calcium iron hydride (CaFeH3) in Pm-3m / r2SCAN (remark: doubtful) / density of states within about 0.2 eV of the Fermi level: 0.163 states/eV per atom / spin polarisation near the Fermi level: 45.28 %